formula & case & functional & length of the Al-Cl bond before it breaks [Å] \\
\hline
otherwise uncovered (110) surface of AlSb & reaction Cl* → Cl(g) (desorption of a radical) at a surface Al atom, nothing adsorbed on one neighboring Sb, simulation cell of 1.61 nm² & r2SCAN+rVV10 & 2.13 \\